1. V3BrCl5 in P31m: r²SCAN volume 23.4 Å³/atom